| Crystal | Space group | System | Method | Remark | Result |
|---|---|---|---|---|---|
| fragmentation of adsorbed CH2CH(CH2)NC(CH3)NC(CH2)CH2 into CH3CNCH(CH2)CH2 and CH2C(CH2)N adspecies on Al-terminated NiAl(100) | - | - | harmonic transition-state theory on r2SCAN+rVV10//rev-vdW-DF2 | the same calculation in rev-vdW-DF2 missed its lab check on barriers | log10(k1/s⁻¹), forward step, T = 200 °C 2.4; log10(k1/s⁻¹), forward step, T = 300 °C 4.2; log10(k1/s⁻¹), forward step, T = 400 °C 5.5; base-10 logarithm of the per-site reverse rate constant in s⁻¹ at 300 °C and unit coverages -3.5 |
| the aqueous cleavage of the Si-Ge bond of SiH(OH)2-GeH3 (a cluster model of SiGe) by HF with H3O⁺ | - | 3 further explicit waters, etchant at 1 mol/L, its parts already together, associative path | LC-ωPBE-D3(BJ)/SMD//B3LYP-D4 | this method missed its lab check; ωB97M-V's barriers for Ge and SiGe are far above those from measured etch rates | Gibbs free energy barrier at 25 °C (largest rise from the reactants or any preceding minimum) 97.2 kJ mol⁻¹; log10 of the reaction rate per bond in 1/s from the Eyring equation at 25 °C with the preassociated etchant complex at 1 M -4.2 |
| amorphous InGaZnO_x (In/Ga/Zn molar ratio 1/2/1) | - | O atom (bonded to 1 In, 1 Ga and 1 Zn; 3.44 Å from the defect) at an O vacancy (charge 0; the missing O was bonded to 1 In and 2 Zn; nearest metals Zn at 1.6 Å, In at 1.6 Å, Zn at 1.9 Å, Ga at 3.4 Å and Ga at 3.6 Å) | r2SCAN | not checked against measurements; a learned potential made the glass; with the core hole its sign may differ | initial-state ΔBE(O 1s) vs. the O mean in the defect-free film -0.60 eV; initial-state O 1s core-level binding energy shift relative to the same atom in the defect-free structure 0.07 eV |
| clean (10-10) surface of β-Si3N4 | - | Cl atom (bonded to B, and to Si of the surface; one of 2 alike) of intact adsorbed BCl3, 0.76 nm⁻² coverage | PBEsol ΔSCF on r2SCAN+rVV10 geometries | not checked against measurements; at best metastable, as a reacted form is lower; a bond of the surface opens | Cl 2p3/2 binding energy shift relative to Cl bonded to B in gas-phase BCl3 0.13 eV |
| a-GaZnO (Ga:Zn = 1:1) | - | O atom (bonded to 2 Ga and 1 Zn; 4.00 Å from the defect) at an O vacancy holding two H (charge +2; as one H on metal and a hydroxyl; the missing O was bonded to 2 Ga and 1 Zn; nearest metals Ga at 1.8 Å, Zn at 2.2 Å, Ga at 2.9 Å, Zn at 3.1 Å and Ga at 3.2 Å) | r2SCAN | not checked against measurements; a learned potential made the glass; without the cell's charged background, about 0.2 eV higher per unit of positive charge; with the core hole its sign may differ | initial-state ΔBE(O 1s) vs. the O mean in the defect-free film 0.16 eV; initial-state O 1s core-level binding energy shift relative to the same atom in the defect-free structure -0.01 eV |
| AlCTi2 | P63/mmc | interstitial tungsten (W_i) diffusion | r2SCAN | not checked against measurements; a lower, disordered structure isn't counted | energy cost of the true interstitial over the most stable form, where it replaces a host atom on its site 0.01 eV |
| Rh | Fm-3m | randomly placed Mo atoms on Rh sites, 2.9 per 100 lattice sites | PBEsol | - | root-mean-square displacement of atoms from their ideal lattice positions 0.02 Å; maximum principal strain across cells, referenced to the volume-matched perfect crystal, with an uncertainty of up to 2 percentage points 0.1 % |
| a-InZnO (In:Zn = 1:3) | - | O atom (bonded to 3 In and 1 Zn; 3.53 Å from the defect) at interstitial H (charge -1; as H on metal; nearest metals In at 1.8 Å, Zn at 2.5 Å, Zn at 2.6 Å, Zn at 2.7 Å and Zn at 3.2 Å) | r2SCAN | such values missed their lab check; a learned potential made the glass; usually not the lowest form at this charge | electric quadrupole coupling constant C_Q of the O-17 nucleus -2.57 MHz; EFG asymmetry parameter η 0.43 |
| initially clean W(110) surface with O at a coverage of 1.2 × 10¹⁴ cm⁻² | - | recoil ejection of W from the surface, outward normal kick, W site with 10 W-W and 1 W-O bonds to the surface, 1.16 Å down from the uppermost atom, 0.85 nm² surface cell at 0 K | r2SCAN | this method missed its lab check on differences between elements' cohesive energies; the free atom's calculated spin isn't the real one's | energy to remove a neutral W atom to infinity without relaxation 10.30 eV |
| the reaction CHNH* → CNH* + H* on Al/Cu-terminated η2-CuAl(001) (axes b < c < a) | - | - | harmonic transition-state theory on optB88-vdW//rev-vdW-DF2 | the same calculation in rev-vdW-DF2 missed its lab check on barriers | log10(k1/s⁻¹), forward step, T = 200 °C -3.0; log10(k1/s⁻¹), forward step, T = 300 °C -0.1; log10(k1/s⁻¹), forward step, T = 400 °C 1.9; base-10 logarithm of the per-site reverse rate constant in s⁻¹ at 300 °C and unit coverages 8.6 |
| niobium subnitride | P-31m | tin diffusion by exchange with a vacancy, substitutional on the Nb site, paired with V_Nb | RPBE on r2SCAN geometries | the same calculation in r2SCAN missed its lab check | extrinsic diffusion activation energy (fixed vacancy concentration) 2.72 eV |
| thermal ALD of Ir on Ir(100) using CpIr(1,3-butadiene) and H2 | - | doses: 10 Pa for 2 s then 100 Pa for 10 s, with 5 s purges | a mean-field microkinetic model on optB88-vdW//rev-vdW-DF2 (worse than guessing on published processes) | this model missed its lab check; the model has no sink for the precursor's carbon, so any that stays limits growth; no growth of Ir; that may be false, as this functional puts deposition too far uphill | net Ir growth per cycle at 100 °C 0.0066 atoms/nm²; net Ir growth per cycle at 200 °C 0.00 atoms/nm² |
| LiF(100) | - | ligand transfer F* + TiBr4 → Br* + TiFBr3, which hands Br to a top Li atom (originally bonded to 5 F), 1.18 nm² surface cell | RPBE//r2SCAN+rVV10 | r2SCAN+rVV10 missed its lab check on barriers; a lower path may exist; the saddle covers only part of the step | activation barrier from the start of the path 0.31 eV; transition-state energy relative to the separated reactants 0.60 eV; highest overall barrier between any state and a later state, with the desorption step counted 0.60 eV |
| tantalum heminitride | P-3m1 | substrate-free layer, 1.24 nm thick, parallel to the (10-10) plane, 14 atomic planes, both surfaces truncated at the Ta plane 0.89 Å above the next Ta plane, current in the [0001] direction at 300 K | PBEsol + non-self-consistent spin-orbit coupling on rescaled r2SCAN geometries | not checked against measurements; functionals differ widely on its moments | ballistic conductance per unit width 11.0 G₀/nm; Sharvin conductance per unit cross section GSh/A 0.689 ×10¹⁵ S/m²; ratio of ballistic conductance per cross-sectional area to that of the bulk 0.803; relative conductivity σ/σ_bulk (constant-τ approximation, same τ for both) 0.327 |
| SiH2(GeH3)-H + ClO⁻ reaction (Si-H oxidation in water, cluster model of SiGe) | - | 3 additional explicit water molecules, 1 M etchant, stepwise oxidation | B3LYP-D4/C-PCM | this method missed its lab check; only the oxidant's O transfer was searched, and its Cl transfer may be much faster | Gibbs free energy increase at 25 °C between the two points that define the ωB97M-V barrier 71.5 kJ mol⁻¹ |
| amorphous InGaZnO_x (In/Ga/Zn molar ratio 2/1/1) | - | Ga atom (neighbours O at 1.80, 1.90 and 1.98 Å; nearest metal In at 2.99 Å; 1.69 Å from the defect) with the most spin in its sphere at an O vacancy with one H 3.4 Å away (charge 0; as H on metal; the missing O was bonded to 3 In and 1 Zn; the metals nearest to the vacant site are Ga at 1.7 Å, In at 1.8 Å, In at 2.3 Å, Zn at 2.9 Å and In at 3.6 Å) | HSE06 on r2SCAN geometries | a learned potential made the glass; this form is never the stable one in HSE06 | site-projected s spin magnetisation (PAW sphere) 0.124 electrons; p-orbital spin population in the atom's PAW sphere 0.107 electrons; d contribution to the atomic spin moment inside the PAW sphere 0.005 electrons |
| interstitial H in amorphous In-Sn-Zn oxide (In:Sn:Zn = 4:1:1) | - | 150-atom sample no. 4 | r2SCAN + transition-state theory | a learned potential made the glass; not checked against measurements | ratio of proton to deuteron diffusion coefficients at 100 °C 1.6; ratio of proton to deuteron diffusion coefficients at 200 °C 1.5; ratio of proton to deuteron diffusion coefficients at 300 °C 1.4; ratio of proton to deuteron diffusion coefficients at 400 °C 1.4 |
| regular O atom near the interface of SiO2 on Si0.75Ge0.25(001) strained to Si | - | 0.2 Å into the Si0.75Ge0.25 from interface 2, total charge +1, reaction: H in a bond of the channel → H on the interface's O | HISS | one path at one site in one model; not checked against measurements | reaction energy ΔEr (EFS − EIS) 0.00 eV |
| gaseous GeF4(NMe3) | - | name: tetrafluoro(trimethylamine)germanium | G0W0@ωB97X-D3(BJ)//ωB97X-D3(BJ) | - | binding energy of occupied level 1 counted down from the HOMO, degenerate levels counted once 11.9 eV; binding energy of occupied level 2 counted down from the HOMO, degenerate levels counted once 13.7 eV; binding energy of occupied level 3 counted down from the HOMO, degenerate levels counted once 14.3 eV; binding energy of occupied level 4 counted down from the HOMO, degenerate levels counted once 14.3 eV; binding energy of occupied level 5 counted down from the HOMO, degenerate levels counted once 14.3 eV; binding energy of occupied level 6 counted down from the HOMO, degenerate levels counted once 15.0 eV |
| pristine monoclinic HfO2(-111) | - | C atom (bonded to H, O and 2 C) of intact adsorbed AlMe2(OiPr), 0.76 nm⁻² coverage | r2SCAN on r2SCAN+rVV10 geometries | - | initial-state Bader charge of C (no core hole) 0.53 e; Bader charge of C with the core hole (hole charge included) -0.57 e; adsorbate Bader electron gain in the core-hole state (overstates charge transfer) 0.14 |
| HfO2 on (001)-oriented Si | - | O atom (bonded to 4 Hf at 2.05 to 2.30 Å; 2.5 Å from the defect's centre; 3.4 Å into the amorphous HfO2 from the interface) at an O vacancy (charge +2; 2.7 Å into the amorphous HfO2 from the interface) in a stack | HSE06 ΔSCF | atoms' shifts narrowly missed their lab check; one small model of the interface; includes a wider rearrangement of the stack; atoms move off their sites | O 1s XPS peak shift toward higher binding energy from the average position inside the amorphous HfO2 before the defect is introduced 0.47 eV |
| amorphous InGaZnO_x (In/Ga/Zn molar ratio 3/1/1) | - | In atom (neighbours O at 2.15, 2.18, 2.21, 2.23, 2.24 and 2.29 Å; nearest metal Zn at 3.14 Å; 2.35 Å from the defect) at interstitial H (charge +1; as a hydroxyl; nearest metals In at 2.4 Å, Zn at 2.5 Å, Zn at 2.6 Å, In at 2.6 Å and In at 2.6 Å) | r2SCAN | not checked against measurements; a learned potential made the glass; without the cell's charged background, about 0.2 eV higher per unit of positive charge; with the core hole its sign may differ | initial-state ΔBE(In 1s) vs. the In mean in the defect-free film 0.30 eV; initial-state In 1s core-level binding energy shift relative to the same atom in the defect-free structure 0.39 eV |
| 4H-SiC | P63mc | Pt on Si's site, 4H polytype, charge +1, spin 1/2, on the hexagonal site of Si, about Cs symmetry, nucleus: Si with 4 C at 1.87 to 1.88 Å, 3.14 Å from the atom with the most spin, mean of 2 alike | HSE06 | the isotropic part lacks core polarization | eigenvalue of A(²⁹Si) closest to zero -12.8 MHz; median-magnitude eigenvalue of A(²⁹Si) -13.5 MHz; largest-magnitude principal value of the ²⁹Si hyperfine tensor -17.8 MHz |
| gas-phase conversion of GeCl3OCH3 to GeCl2(OCH3)2 via protonolysis by CH3OH with release of HCl | - | - | ωB97X-D3(BJ) | - | entropy change of the reaction at 298 K and 1 bar -27.1 J/(mol K); change in zero-point energy on reaction -9.2 kJ mol⁻¹ |
| periclase (magnesium monoxide) | - | lead incorporated on the magnesium sublattice, charge +1, spin 1/2, about Oh symmetry, nucleus: Pb with 6 O at 2.24 Å, part of the defect and with the most spin | HSE06 | the isotropic part lacks core polarization | principal ²⁰⁷Pb hyperfine value, smallest in magnitude 41607 MHz; principal ²⁰⁷Pb hyperfine value, middle in magnitude 41607 MHz; largest-magnitude principal value of the ²⁰⁷Pb hyperfine tensor 41607 MHz |
| CNH2* → NH2* + C* on Pt(111) | - | - | r2SCAN+rVV10//rev-vdW-DF2 | not checked against measurements | ΔE of reaction with adsorbates at infinite separation 0.56 eV |
| iridium(IV) oxide | P42/mnm | V_O–B complex | RPBE on rescaled r2SCAN geometries | not checked against measurements | base-10 logarithm of the number of vacancies per host atom needed to bind half of the boron atoms at 100 °C -11.4; base-10 logarithm of the number of vacancies per host atom needed to bind half of the boron atoms at 400 °C -6.6; base-10 logarithm of the number of vacancies per host atom needed to bind half of the boron atoms at 800 °C -4.4 |
| InGaZnO4 (amorphous, quench rate = 270 K/ps) | - | O atom (neighbours In at 2.03 Å (which has 5 O), In at 2.07 Å (5 O), In at 2.10 Å (6 O); 2.58 Å from the defect) at an O vacancy with one H 4.6 Å away (charge +1; as H on metal; the missing O was bonded to 1 In and 3 Zn; the metals nearest to the vacant site are Zn at 1.9 Å, Zn at 2.3 Å, In at 2.6 Å, Zn at 2.9 Å and Ga at 3.2 Å) | r2SCAN | such values missed their lab check; a learned potential made the glass; includes a lasting rearrangement of the glass | electric quadrupole coupling constant C_Q of the O-17 nucleus 5.12 MHz; EFG asymmetry parameter η 0.31 |
| 2H-aluminium nitride | - | complex formed by magnesium incorporated on the aluminum sublattice and beryllium incorporated on the aluminum sublattice, lowest-energy configuration for each charge state | HSE06 | not checked against measurements | change in defect formation energy at -1.5% volumetric strain under hydrostatic deformation, charge state 0 72 meV; change in defect formation energy at +1.5% volumetric strain under hydrostatic deformation, charge state 0 -81 meV; change in defect formation energy at -2% biaxial strain in the (001) plane for charge state 0 43 meV; change in defect formation energy at +2% biaxial strain in the (001) plane for charge state 0 -117 meV; formation enthalpy change of the defect in charge state 0 with uniaxial loading along [100] to -1% strain, preferred orientation -11 meV; formation enthalpy change of the defect in charge state 0 with uniaxial loading along [100] to +1% strain, preferred orientation -35 meV |
| aluminium arsenide | F-43m | fully relaxed (001)[100] shear deformation | r2SCAN | - | deformation energy (21% strain in shear) 180.4 meV atom⁻¹; deformation energy (24.5% strain in shear) 242.7 meV atom⁻¹; deformation energy (28% strain in shear) 310.7 meV atom⁻¹; deformation energy (31.5% strain in shear) 384.3 meV atom⁻¹; deformation energy (35% strain in shear) 458.4 meV atom⁻¹; deformation energy (38.5% strain in shear) 557.0 meV atom⁻¹ |
| Br-doped cubic ZnS (F-43m) with 6.25% of the S sites substituted (1.6×10²¹ cm⁻³) | - | periodically doped with neutral impurities, r2SCAN cell parameters from before doping, excluding SOC | TASK on r2SCAN geometries | not checked against measurements | rigid-band Fermi level above the CBM of the pristine host at the same electron density 0.969 eV; rigid-band DOS at EF of the host at the same n-type carrier concentration 9.6e+21 per eV per cm³ |
| Al7BN8 | Cm | Gd on Al's site, an ordered alloy, on the 4b site with 4 N neighbours at a mean 1.90 Å | r2SCAN | - | non-4f unpaired-electron count for net charge +2 0.0; non-4f unpaired-electron count for net charge 0 0.0; non-4f unpaired-electron count for net charge -1 1; non-4f unpaired-electron count for net charge -2 0.0 |